When C16H22N2O4S [P1] (at 2 gigapascals) is calculated with r²SCAN+D3(BJ), the CBM effective mass is 0.94 m₀.
We ran r2SCAN on ordered PbS0.2Se0.8 [Immm] (remark: doubtful) and found that its CBM effective mass is 0.16 m₀.
We ran PBEsol on TaCoSi [F-43m] and found that its CBM effective mass is 1.45 m₀.
We ran MN15-L on HfPtS3Te [P3m1] and found that its CBM effective mass is 0.67 m₀.
We ran rev-vdW-DF2 on Ga5H9 [I4mm] and found that its CBM effective mass is 0.36 m₀.
When BaSe2S [P-421m] is calculated with TASK, the CBM effective mass is 0.67 m₀.
We ran HSE06+D3(BJ) on Si2H7N3O2 [P-1] and found that its CBM effective mass is 2.45 m₀.
We ran r2SCAN on Ca2Ti2SnO8 [C2/m] (+1.5% uniaxial strain along [001]) (remark: doubtful) and found that its CBM effective mass is 2.18 m₀.
We ran AM05 on ordered InSb2O4Br0.5Cl0.5 [I4/mmm] and found that its CBM effective mass is 0.23 m₀.
When Rb2CuRhF6 [Fm-3m] is calculated with r2SCAN, the CBM effective mass is 1.34 m₀.
We ran rev-vdW-DF2 on Zr4SnS7Se3 [P3m1] and found that its CBM effective mass is 0.49 m₀.
When ordered CuGa0.5Al0.5S2 [I-4] is calculated with r2SCAN, the CBM effective mass is 0.22 m₀.
When MgZrCoIn [F-43m] (in the unit cell of MgZrIrIn) is calculated with PBEsol, the CBM effective mass is 1.28 m₀.
We ran MVS on ordered SrCaSi0.5Ge0.5 [Imma] (+3% biaxial strain in (001), no Poisson relaxation) and found that its CBM effective mass is 0.39 m₀.
We ran r²SCAN+D3(BJ) on Y4Bi2Se9 [P-1] (in the unit cell of Bi2Sb4Se9) (remark: doubtful) and found that its CBM effective mass is 0.62 m₀.
When Mg5TeSe4 [Immm] (+2% biaxial strain in the (100) plane) is calculated with HSE06, the CBM effective mass is 0.28 m₀.
When ordered Si0.375Ge0.625O2 [P1] (at 3 gigapascals) is calculated with PBEsol, the CBM effective mass is 0.44 m₀.
We ran GLLB-SC on NaAg2AlF6 [Fm-3m] (at 4.5 GPa) and found that its CBM effective mass is 0.54 m₀.
We ran PBEsol+U on AgBi3O6 [P2/m] (on the lattice of CuBi3O6) (remark: doubtful) and found that its CBM effective mass is 1.03 m₀.
We ran LDA on PbH3BrClF [Pnma] and found that its CBM effective mass is 1.45 m₀.
We ran r2SCAN on Y3SbO6 [R-3] and found that its CBM effective mass is 2.79 m₀.
We ran TPSS on t-lanthanum orthovanadate (+2% [100] uniaxial strain, lateral dimensions fixed) and found that its CBM effective mass is 1.26 m₀.
We ran N12-SX on Na2YScTe4 [P2/m] (remark: doubtful) and found that its CBM effective mass is 0.47 m₀.
We ran LDA on CuNCO [Cmcm] (at 8 gigapascals) and found that its CBM effective mass is 0.52 m₀.